Simulation summary

r²SCAN predicts that RhNi4 (space group I4/mmm) has a lattice constant a of 2.548 Å, a c of 17.47 Å, a volumetric mass density of 9.888 g/cc, a mean nearest-neighbour distance of 2.477 Å and a shortest interatomic distance d_min of 2.451 Å.

r2SCAN+SOC gives BeCdSe2(100) surface (space group Pmn2_1) (11.7-Å-thick slab) an ionization potential of 6.02 eV.

r2SCAN+rVV10 predicts that Li substituting for As in cadmium diarsenide (space group I4_122) (1 in every 16 substituted) has a substitution energy of 1.09 eV.

r2SCAN+D3(BJ) gives a neutral Ti-site vacancy in ZrTiSnS6 (space group P3m1) (36-atom host supercell) (remark: doubtful: the moment doesn't fit the electron count, so bands are partly filled on this k-mesh) a theoretical maximum bandgap in the neighbourhood of the Fermi energy of 0.231 eV and a theoretical E_LUMO − E_HOMO of 0.000 eV.

AM05 gives the (010) surface of CoGa2 (space group Fddd) (6.5 Å film) an electronic density of states near the Fermi level (within about 0.2 eV) of 0.812 states/eV per atom.

r²SCAN predicts that Ti10CuSb5 (space group C2) has a lattice constant a of 11.70 Å, a unit cell dimension b of 10.47 Å and a c of 5.213 Å.

GGA-PBEsol gives Li substituting for Zn in Nb2CuZn3 (space group P6_3/mmc) (1 in every 18 substituted) a substitution energy of 0.97 eV.

r²SCAN predicts that Ta substituting for Pd in Pd2In3 (space group P-3m1) (1 in 12) has an electronic density of states near the Fermi level (within about 0.4 eV) of 0.346 states/eV per atom.

r2SCAN+D3(BJ) predicts that a neutral Ga-site vacancy (site 1 of 2) in Ga4GeSiO10 (space group P-1) (32-atom host supercell) has a net magnetic moment of the simulation cell (spin only) of 3 μ_B and a largest local spin magnetic moment μ_spin of 0.650 μ_B.

LDA gives Rh substituting for Co in TaCo3 (space group P6_3/mmc) (1 in every 18 substituted) (remark: doubtful: it includes the strain energy of another functional's geometry) a substitution energy of -0.10 eV.

r2SCAN+rVV10 predicts that Be substituting for Si in davemaoite (calcium metasilicate) (space group Pm-3m) (1 in every 7 substituted) (remark: doubtful: the moment doesn't fit the electron count, so bands are partly filled on this k-mesh) has a net magnetic moment of the simulation cell (spin only) of 1.263 μ_B and a largest local spin magnetic moment μ_spin of 0.093 μ_B.

LDA gives a neutral Rh-site vacancy in Heusler LiRhGa2 (64-atom host supercell) an electronic density of states near the Fermi level (within about 0.4 eV) of 0.360 states/eV per atom.

HSE predicts that FeTeO3F(001) surface (space group P2_1/c) (18.5-Å-thick slab) (remark: not the ground state) has a conduction band minimum below the vacuum level of 4.11 eV.

HSE12s gives TiPt2Al4(11-20) surface (space group R-3m) (10.7-Å-thick slab) an electronic density of states near the Fermi level (within about 0.2 eV) of 0.263 states/eV per atom, a spin polarisation near the Fermi level of -4.98 % and a largest local spin magnetic moment μ_spin of 1.066 μ_B.

r2SCAN+D3(BJ) gives Hf5Zn (space group P4/mmm) an electronic density of states near the Fermi level (within about 0.2 eV) of 1.065 states/eV per atom.

SCAN+rVV10 predicts that mercury sulfide(100) surface (space group Pmmn) (8.4-Å-thick slab) has an ionization potential of 6.03 eV. In experiments on HgS (phase not stated), the ionisation energy is 5.9 eV (photoelectric threshold).

HSE predicts that Ta4CoSi(101) surface (space group P4/mcc) (3.9-Å-thick slab) has a vacuum work function of 4.25 eV.

r²SCAN predicts that Sc3Se2S(100) surface (space group Immm) (9.4-Å-thick slab) has a vacuum work function of 3.00 eV.

r²SCAN gives Ti3Mo2Pt(110) surface (space group P4/mmm) (8.9-Å-thick slab) an electronic density of states near the Fermi level (within about 0.2 eV) of 1.035 states/eV per atom.

HSE gives Au2In2SnBi(11-20) surface (space group R3m) (4.6-Å-thick slab) an electronic density of states near the Fermi level (within about 0.2 eV) of 0.337 states/eV per atom.

LDA predicts that AlGaTe5 (space group P1) (remark: doubtful: it includes the strain energy of another functional's geometry) has an alloy formation enthalpy from the C2/m parent compounds Al2Te5 and Ga2Te5 of 2.403 meV/atom.

r²SCAN predicts that Mg substituting for In in Cu3In (space group P6_3/mmc) (1 in every 6 substituted) has a lattice constant a of 5.426 Å, a c of 4.308 Å, a ⟨d⟩ from the doped site to its 12 NNs of 2.691 Å and a relative change in mean atomic volume of -0.957 %.

r2SCAN+rVV10 predicts that KFeFCl2 (space group P4/mmm) has a largest local spin magnetic moment μ_spin of 3.424 μ_B.

r²SCAN predicts that neutral C in an interstitial position in CrNi7 (space group Fm-3m) (nickel-rich, 32 atoms/cell) (remark: doubtful) has a formation energy of 0.72 eV.

r²SCAN gives Al substituting for Bi in rhombohedral Bi (space group R-3m) (1 in 32) (remark: doubtful) a substitution energy of 0.94 eV.

r²SCAN predicts that Ti substituting for Zr in ZrIrPdAl (space group F-43m) (1 in 8) has an electronic density of states near the Fermi level (within about 0.4 eV) of 0.546 states/eV per atom.

HSE predicts that Na2TiTeO6 (space group R3) has a theoretical bandgap of 4.46 eV.

GGA-PBEsol predicts that the (110) surface of SrMg2Y (space group P4/mmm) (11.1 Å film) has a surface energy of 0.73 J/m2.

PET-OMAD-S (machine-learned potential) gives Al substituting for Mg in CaMgCu (space group Pbcm) (1 in every 8 substituted) a substitution energy of -0.50 eV.

PET-OMat-S (machine-learned potential) gives YCuS2(001) surface (space group P2_12_12_1) (12.4-Å-thick slab) a surface energy of 0.49 J/m2.

GGA-PBEsol gives Cd substituting for Ga in Ta4ZnGaC2 (space group P-6m2) (1 in 4) an electronic density of states near the Fermi level (within about 0.4 eV) of 0.346 states/eV per atom.

vdW-DF-C09 gives a neutral Ti-on-Ba antisite (site 1 of 2) in Ba3Ti2MnO9 (space group P-3m1) (45-atom cell, from the pure elements) (remark: doubtful: it includes the strain energy of another functional's geometry) a formation energy of 5.02 eV.